compound, symmetry, case, theory, remark, square-wire resistivity at 295 K and 5 nm linewidth [μΩ-cm], square-wire resistivity at 295 K and 10 nm linewidth [μΩ-cm], square-wire resistivity at 295 K and 20 nm linewidth [μΩ-cm]
Pd2LaSi2, "I4/mmm, No. 139", "single-crystalline, (100) top surface, I ∥ [010], specularity parameter p = 0 at all surfaces", r2SCAN + a Boltzmann size-effect model, not checked against measurements; its bulk resistivity comes from a calculation that missed its lab check, 59.4, 42.1, 33.3